Calculated properties

DFT (r2SCAN) predicts that NaMn2As2 (P4/nmm) has a ΔEf of -0.46 eV/atom.